DFT results

When Cd1 Cs2 S4 Zr1 [Fddd, No. 70] is calculated with r2SCAN with spin–orbit coupling, the valence-band spin-splitting energy is 0.00 meV, the α (VB spin splitting) is 0.00 eV Å, the conduction-band spin splitting is 0.00 meV and the conduction band spin splitting parameter α$_{c}$ is 0.00 eV Å.

When Cu1 Ge1 S7 Y3 [P6$_{3}$, No. 173] is calculated with r2SCAN with spin–orbit coupling, the valence-band spin-splitting energy is 29 meV and the conduction-band spin splitting is 1 meV.

We ran r2SCAN with spin–orbit coupling on Hf1 Sn1 Te4 [Cmc2$_{1}$, No. 36] and found that its valence-band spin-splitting energy is 68 meV, its α (VB spin splitting) is 0.80 eV Å and its conduction-band spin splitting is 4 meV.

When Cs1 Na2 Nb1 O4 [I$\bar{4}$2m, No. 121] is calculated with r2SCAN with spin–orbit coupling, the valence-band spin-splitting energy is 0.00 meV and the conduction-band spin splitting is 0.00 meV.

When C$_{20}$H$_{14}$F$_{4}$I$_{2}$N$_{4}$O$_{2}$ [P$\bar{1}$, No. 2] is calculated with r2SCAN with spin–orbit coupling, the valence-band spin-splitting energy is 0.00 meV, the α (VB spin splitting) is 0.00 eV Å, the conduction-band spin splitting is 0.00 meV and the conduction band spin splitting parameter α$_{c}$ is 0.00 eV Å.

When C$_{19}$H$_{31}$ClN$_{2}$O [P1, No. 1] is calculated with r2SCAN with spin–orbit coupling, the valence-band spin-splitting energy is 7 meV and the conduction-band spin splitting is 0.00 meV.

When 2H-WTe2 [P63/mmc] is calculated with r2SCAN with spin–orbit coupling, the valence-band spin-splitting energy is 0.00 meV, the α (VB spin splitting) is 0.00 eV Å, the conduction-band spin splitting is 0.00 meV and the conduction band spin splitting parameter α$_{c}$ is 0.00 eV Å.

We ran r2SCAN with spin–orbit coupling on F1 O1 Rh1 [Pmmn, No. 59] and found that its valence-band spin-splitting energy is 0.00 meV, its α (VB spin splitting) is 0.00 eV Å, its conduction-band spin splitting is 0.00 meV and its conduction band spin splitting parameter α$_{c}$ is 0.00 eV Å.